First-principles data

We ran ωB97M-V/C-PCM//B3LYP-D4 on the aqueous cleavage of the Si-O bond of Si(OH)-O at a bridgehead of the cage Si(OSiH2O)3SiH (a cluster model of SiO2) by acid hydrolysis with H3O⁺ (3 additional explicit water molecules, 1 M etchant, associative mechanism) (remark: this method missed its lab check; the change with temperature is unreliable; probably too high, as the hydronium must stay beside the bond) and found that its lg(k/s⁻¹) per bond from Eyring theory at 80 °C and c(etchant) = 1 mol/L is -3.1 and its lg(k/s⁻¹) per bond from Eyring theory at 160 °C and c(etchant) = 1 mol/L is -2.2. We ran r2SCAN-D4/SMD//B3LYP-D4 on Si-Si bond cleavage in SiHF₂-SiH₃ (a cluster model of silicon) by HF in aqueous solution (3 additional explicit water molecules, 1 M etchant, associative mechanism) (remark: this method missed its lab check; the change with temperature is unreliable) and found that its lg(k/s⁻¹) per bond from Eyring theory at 80 °C and c(etchant) = 1 mol/L is 1.5. When the aqueous cleavage of the Si-Si bond of SiH2(SiH3)-SiH3 (a cluster model of silicon) by F⁻ (3 further explicit waters, etchant at 1 mol/L, associative path) is calculated with PBE0-D3(BJ)/SMD//B3LYP-D4 (remark: this method missed its lab check; the change with temperature is unreliable; rough, as its top isn't a saddle), the lg(k/s⁻¹) per bond from Eyring theory at 80 °C and c(etchant) = 1 mol/L is -4.5. When the aqueous cleavage of the Si-O bond of Si(C3H7)(OH)2-OSiH3 (a cluster model of a low-k film or a silane's monolayer) by HF with H3O⁺ (3 further explicit waters, etchant at 1 mol/L, its parts already together, associative path) is calculated with PBE0-D3(BJ)/SMD//B3LYP-D4 (remark: this method missed its lab check; the change with temperature is unreliable), the log10 of the Eyring rate constant per bond (s⁻¹) at 80 °C and 1 M preassociated etchant is 0.7. When In–As bond oxidation in In(OH)₂(H₂O)-AsH₂ (InAs cluster model) by aqueous Br₂ (with 3 extra water molecules treated explicitly, 1 mol L⁻¹ etchant, oxidation via a multistep mechanism) is calculated with PBE0-D3(BJ)/SMD//B3LYP-D4 (remark: this method missed its lab check; the change with temperature is unreliable; another path, with a much lower barrier, may be taken instead; rough, as its top isn't a saddle; the metal has fewer neighbors than in many solids, so may react far more easily than its film; the metal may hold too few waters; ωB97M-V's barriers on metals are below measured ones), the lg(k/s⁻¹) per bond from Eyring theory at 80 °C and c(etchant) = 1 mol/L is 9.9. When the reaction [Ga(OH)₃–NH₂]⁻(aq) + HF₂⁻(aq) (Ga–N cleavage, cluster model of GaN in base) (3 added explicit waters, c(etchant) = 1 mol/L, via initial addition of the new group to the metal) is calculated with LC-ωPBE-D3(BJ)/SMD//B3LYP-D4 (remark: this method missed its lab check; the change with temperature is unreliable; continuum solvation is poor at so high a charge; the metal has fewer neighbors than in many solids, so may react far more easily than its film; the metal may hold too few waters; ωB97M-V's barriers on metals are below measured ones), the lg(k/s⁻¹) per bond from Eyring theory at 80 °C and c(etchant) = 1 mol/L is 10.4. When the aqueous-phase reaction of F⁻ with Ge(SiH₃)₂F-H (SiGe cluster model) that breaks the Ge-H bond (3 additional explicit water molecules, 1 M etchant, associative mechanism) is calculated with ωB97M-V/C-PCM//B3LYP-D4 (remark: this method missed its lab check; the change with temperature is unreliable; ωB97M-V's barriers for Ge and SiGe are far above those from measured etch rates), the lg(k/s⁻¹) per bond from Eyring theory at 80 °C and c(etchant) = 1 mol/L is -10.6. When the wet-etch step in which NH₃ in water breaks the Ge-Si bond of the SiGe cluster model GeH₂(SiH₃)-SiH₃ (1 M etchant, +3 explicit H2O, direct reaction, no adduct formed) is calculated with LC-ωPBE-D3(BJ)/SMD//B3LYP-D4 (remark: this method missed its lab check; the change with temperature is unreliable; ωB97M-V's barriers for Ge and SiGe are far above those from measured etch rates), the lg(k/s⁻¹) per bond from Eyring theory at 80 °C and c(etchant) = 1 mol/L is -15.3. We ran r2SCAN-D4/SMD//B3LYP-D4 on the wet-chemical oxidation of the Si-Ge bond in SiGe (SiH₂(GeH₃)-GeH₃ cluster) by F⁻-containing aqueous H₂O₂ (3 extra explicit H2O, preassociated etchant at 1 mol/L, multistep oxidation) (remark: this method missed its lab check; the change with temperature is unreliable; ωB97M-V's barriers for Ge and SiGe are far above those from measured etch rates) and found that its log10 of the Eyring rate constant per bond (s⁻¹) at 80 °C and 1 M preassociated etchant is 1.1. We ran r2SCAN-D4/SMD//B3LYP-D4 on Si–O bond cleavage by NH₃ in the low-k organosilicate cluster model Si(CH₃)(OH)₂-OSiH₃ in aqueous solution (3 additional explicit water molecules, 1 M etchant, associative mechanism) (remark: this method missed its lab check; the change with temperature is unreliable) and found that its lg(k/s⁻¹) per bond from Eyring theory at 80 °C and c(etchant) = 1 mol/L is -3.7. We ran PBE0-D3(BJ)/SMD//B3LYP-D4 on neutral Si–N hydrolysis of Si(NHSiH₃)F₂-NHSiH₃ (Si3N4 cluster model) in water (+3 explicit H2O, pure H2O, associative) (remark: this method missed its lab check; the change with temperature is unreliable; ωB97M-V's Si-N barriers are far below those from measured etch rates) and found that its common logarithm of the transition-state theory (TST) rate per bond per second in pure water at 80 °C is 6.0 and its common logarithm of the transition-state theory (TST) rate per bond per second in pure water at 160 °C is 5.8. We ran ωB97M-V/C-PCM//B3LYP-D4 on the aqueous cleavage of the Si-N bond of Si(OH)3-NHSiH3 (a cluster model of silicon nitride) by H2O2 (keeping its O-O bond) (3 additional explicit water molecules, 1 M etchant, associative mechanism) (remark: this method missed its lab check; the change with temperature is unreliable; ωB97M-V's Si-N barriers are far below those from measured etch rates) and found that its lg(k/s⁻¹) per bond from Eyring theory at 80 °C and c(etchant) = 1 mol/L is -2.9. When the aqueous cleavage of the In-O bond of In(OH)2(H2O)-OZn(OH)(H2O)2 (a cluster model of an oxide of In, Ga, Zn or Sn, such as IGZO or ITO) by HF (3 further explicit waters, etchant at 1 mol/L, a path on which the metal first binds the new group) is calculated with LC-ωPBE-D3(BJ)/SMD//B3LYP-D4 (remark: this method missed its lab check; the change with temperature is unreliable; the metal has fewer neighbors than in many solids, so may react far more easily than its film; the metal may hold too few waters; ωB97M-V's barriers on metals are below measured ones; forms with a further bridge, which can be much lower, were left out), the lg(k/s⁻¹) per bond from Eyring theory at 80 °C and c(etchant) = 1 mol/L is 7.3. We ran ωB97M-V/C-PCM//B3LYP-D4 on the aqueous cleavage of the Si-O bond of SiF-O at a corner of the cage Si4O6, whose other corners bear H (a cluster model of SiO2) by HF (3 further explicit waters, etchant at 1 mol/L, associative path) (remark: this method missed its lab check; the change with temperature is unreliable) and found that its lg(k/s⁻¹) per bond from Eyring theory at 80 °C and c(etchant) = 1 mol/L is 5.1. We ran PBE0-D3(BJ)/SMD//B3LYP-D4 on the aqueous cleavage of the Hf-O bond of Hf(OH)3-OSi(OH)3 (a cluster model of a silicate of Hf) by acid hydrolysis with H3O⁺ (3 further explicit waters, etchant at 1 mol/L, hydrolysis) (remark: this method missed its lab check; the change with temperature is unreliable; the metal has fewer neighbors than in many solids, so may react far more easily than its film; the metal may hold too few waters; ωB97M-V's barriers on metals are below measured ones; forms with a further bridge, which can be much lower, were left out) and found that its lg(k/s⁻¹) per bond from Eyring theory at 80 °C and c(etchant) = 1 mol/L is 4.2 and its lg(k/s⁻¹) per bond from Eyring theory at 160 °C and c(etchant) = 1 mol/L is 5.6. We ran r2SCAN-D4/SMD//B3LYP-D4 on aqueous Si–O scission in a Si(OSiH₃)(OH)₂-OSiH₃ cluster used to model SiO₂ (H2O as the attacking species, H₂PO₄⁻ as the assisting anion) (3 additional explicit water molecules, 1 M etchant, associative mechanism) (remark: this method missed its lab check; the change with temperature is unreliable) and found that its lg(k/s⁻¹) per bond from Eyring theory at 80 °C and c(etchant) = 1 mol/L is 2.9 and its lg(k/s⁻¹) per bond from Eyring theory at 160 °C and c(etchant) = 1 mol/L is 2.8.